Calculated properties

The (010) facet of ZnIrZr<sub>2</sub> (P2<sub>1</sub>/m, monoclinic) (4.3 Å film) was studied in optB88-vdW (remark: doubtful: it includes the strain energy of another functional's geometry), where its γ<sub>surf</sub> equals 2.03 J/m^2. LiRaFeF6 (P312) was studied in HSE06, where its maximum local spin moment equals 4.265 μ_B. Within r2SCAN+SOC, a F<sub>N</sub> center in InZr<sub>2</sub>N MAX phase (1 in 8) is found to have a DOS near E<sub>F</sub> (about ±0.4 eV) of 0.425 states/eV per atom. Within HSE06, the (100) facet of Ni<sub>2</sub>PdCo (I-4m2, tetragonal) (8.9 Å film) (remark: doubtful: the cells may be in different spin or electronic states, so their differences needn't come from the stated change) is found to have a DOS near E<sub>F</sub> (about ±0.2 eV) of 0.273 states/eV per atom, a near-E<sub>F</sub> spin polarization of -12.87 % and a maximum local spin moment of 2.401 μ_B. Within TASK, an Ag<sub>V</sub> center in tetragonal scheelite VBiO<sub>4</sub> (1 in 4) is found to have a total magnetic moment per cell of 0.023 μ_B and a maximum local spin moment of 0.005 μ_B. Within HSE06, Bi<sub>2</sub>SnMg (I-42d, tetragonal) is found to have a calculated band gap E<sub>g</sub> of 0.00 eV. Within r2SCAN+D3(BJ)-ATM, PdBr3 (C2/m) is found to have a volume of 26.7 Å3/atom. A neutral H<sub>i</sub> center in InSc<sub>2</sub>MgN (P4/mmm, tetragonal) (30-atom cell) was studied in LDA, where its DOS near E<sub>F</sub> (about ±0.4 eV) equals 0.273 states/eV per atom. AlFe<sub>4</sub>Hf<sub>5</sub> (P4/mmm, tetragonal) was studied in HSE06, where its calculated band gap E<sub>g</sub> equals 0.00 eV. Within PBEsol+SOC, MoSmO<sub>4</sub> (I4<sub>1</sub>/amd, tetragonal) is found to have a magnetic moment of 0.98 μ_B/atom. Within optPBE-vdW, a Se<sub>O</sub> center in CuLi<sub>2</sub>O<sub>2</sub> (C2/m, monoclinic) (1 in 12) (remark: doubtful: the moment doesn't fit the electron count, so bands are partly filled on this k-mesh) is found to have a total magnetic moment per cell of 5.121 μ_B and a maximum local spin moment of 0.534 μ_B. In<sub>3</sub>Al<sub>5</sub>Hg<sub>2</sub>Sb<sub>8</sub>Te<sub>2</sub> (Pm, monoclinic) was studied in PET-OMAD-S (machine-learned potential), where its ΔH<sub>f</sub> equals -0.11 eV atom⁻¹. A two-dimensional crystal of In<sub>2</sub>Sb<sub>2</sub>S<sub>3</sub>Te<sub>3</sub> (Pm, monoclinic) (1 layer) was studied in HSE06+D3(BJ) (remark: doubtful: it includes the strain energy of another functional's geometry), where its ΔH<sub>f</sub> equals -0.23 eV atom⁻¹. Within PET-MAD-S 1.6 (machine-learned potential), a neutral Hf-on-Te antisite in HfTe (P-6m2) (36-atom cell, Te-rich) is found to have a ΔE<sub>f</sub> of 5.33 eV. The (111) surface of L12 YPd3 (Pm-3m) (7.0 Å film) was studied in r2SCAN, where its DOS near E<sub>F</sub> (about ±0.2 eV) equals 0.369 states/eV per atom. Within PBEsol, CuCoTi<sub>6</sub> (I4/mmm, tetragonal) is found to have a frequency of the lowest Γ-point optical mode (negative values denote imaginary frequencies) of 119.1 cm-1. The (100) facet of AuSrP (I4<sub>1</sub>md, tetragonal) (6.4 Å film) was studied in SG4 (remark: doubtful), where its DOS near E<sub>F</sub> (about ±0.2 eV) equals 0.404 states/eV per atom. Within PBEsol, MoTi<sub>2</sub>HfN<sub>4</sub> (P-3m1, trigonal) is found to have a frequency of the lowest Γ-point optical mode (negative values denote imaginary frequencies) of 94.72 cm-1. TiZrHfSiO<sub>8</sub> (I-4, tetragonal) was studied in PBEsol, where its average electron effective mass equals 2.33 m_e. TiCdCs<sub>2</sub>O<sub>4</sub> (I-4, tetragonal) was studied in BEEF-vdW, where its threshold energy for strong absorption (10 per micrometer) equals 3.980 eV, its reflectance R at λ = 589 nm equals 10.79 %, its real refractive index (589 nm) equals 1.978, its extinction coefficient at 589 nm equals 0.000, its real refractive index (193 nm) equals 1.833 and its extinction coefficient at 193 nm equals 0.894. The (100) facet of Al<sub>2</sub>InP<sub>2</sub>Sb (I-4m2, tetragonal) (8.2 Å film) was studied in HSE06, where its electron affinity (EA) equals 3.91 eV. Within WC, a neutral P<sub>As</sub> center in Al<sub>5</sub>GaP<sub>5</sub>As (P3m1, trigonal) (48-atom cell) is found to have a calculated largest energy gap near the Fermi level of 1.235 eV and a calculated electronic gap between occupied and empty levels of 1.235 eV. Within r2SCAN, a La<sub>Ca</sub> center in Au<sub>2</sub>Pd<sub>3</sub>Ca (P6/mmm, hexagonal) (1 in 6) is found to have a DOS near E<sub>F</sub> (about ±0.4 eV) of 0.485 states/eV per atom. Within PET-MAD-S 1.6 (machine-learned potential), CdNa<sub>2</sub>SiSe<sub>4</sub> (I-4, tetragonal) (remark: without LO-TO splitting) is found to have a highest optical phonon frequency at Γ of 407 cm-1. Al<sub>5</sub>PSb<sub>4</sub> (R3m, rhombohedral) was studied in r2SCAN, where its calculated band gap E<sub>g</sub> equals 0.69 eV. A Zn<sub>Al</sub> center in beta-AlNi (12.5% Zn) was studied in PBEsol, where its DOS near E<sub>F</sub> (about ±0.4 eV) equals 0.475 states/eV per atom. Within HSE06, a neutral P<sub>i</sub> center in Al<sub>2</sub>Ga<sub>5</sub>PAs<sub>6</sub> (I-4m2, tetragonal) (28-atom cell, from the pure elements) (remark: doubtful: it includes the strain energy of another functional's geometry) is found to have a ΔE<sub>f</sub> of 3.32 eV. Within HISS+SOC, the (001) facet of UNa<sub>4</sub>O<sub>5</sub> (I4/m, tetragonal) (9.2 Å film) is found to have an electron affinity (EA) of 1.03 eV. The (010) surface of Cs3NaTe4 (Immm) (12.9 Å film) was studied in MACE-MPA-0 (machine-learned potential), where its γ<sub>surf</sub> equals 0.25 J/m^2. Mo<sub>4</sub>WTa<sub>5</sub> (P4/mmm, tetragonal) was studied in SevenNet-l3i5 (machine-learned potential), where its volume equals 17.0 Å3/atom. Within HSE06, a neutral H<sub>i</sub> center in RhRuLaAs<sub>2</sub> (I-4m2, tetragonal) (25-atom cell) is found to have a DOS near E<sub>F</sub> (about ±0.4 eV) of 0.353 states/eV per atom. SnVHfS<sub>6</sub> (Cm, monoclinic) was studied in r2SCAN+rVV10, where its magnetic moment equals 0.11 μ_B/atom.